| formula | symmetry | case | functional | remark | result |
|---|---|---|---|---|---|
| Cu2Ag6In | Immm, No. 71 | - | PBEsol | - | near-Fermi-level density of states (DOS, window half-width ≈ 0.2 eV) 0.304 states/eV per atom; modulus of rigidity (Hill average) 29.82 GPa; VRH Young's modulus 82.56 GPa; Poisson's ratio (Hill) 0.384; polycrystalline longitudinal sound velocity 3.937 km/s; polycrystalline transverse sound velocity 1.707 km/s |
| ScTaAu8 | P4/m | - | r2SCAN+SOC | doubtful: it includes the strain energy of another functional's geometry | heat of formation -0.33 eV atom⁻¹ |
| Hg3Zn2S5 | I-4m2 | - | MACE-MPA-0 (machine-learned potential) | - | compression modulus 55 GPa |
| RuAg4Cu5 | P3m1 | - | PBEsol | - | volume per atom 13.9 Å³ per atom |
| ZrTiNi2Si2 | P-4m2, No. 115 | - | SevenNet-l3i5 (machine-learned potential) | - | heat of formation -0.77 eV atom⁻¹ |
| Hg3BeS4 | R3m | - | r2SCAN | - | computed minimum direct energy gap 0.364 eV |
| Mg2Hg2ZnSe5 | I-4m2 | - | PBEsol | - | effective mass of electrons 0.06 mₑ |
| Ti6W5Al | Immm | +3% uniaxial strain along [100], other dimensions held | EAM (force field) | - | E(ε) − E(0) 14.80 meV/atom; uniaxial stress (tension positive) 9.182 GPa |